Simulation summary

Rh in place of one Ru atom 4.2 Å below the Ru(0001) surface was studied in BEEF-vdW on rescaled rev-vdW-DF2 geometries (remark: the same calculation in rev-vdW-DF2 missed its lab check on pure metals), where its Rh-for-Ru substitution energy vs. solid rhodium and ruthenium equals -0.03 eV. substitutional Rh on the Si site 4.6 Å below the Si/Ti-terminated C54-TiSi$_{2}$(131) surface (a < b < c setting) was studied in rev-vdW-DF2 (remark: this method missed its lab check on pure metals), where its Rh-for-Si substitution energy vs. solid rhodium and silicon equals 0.98 eV.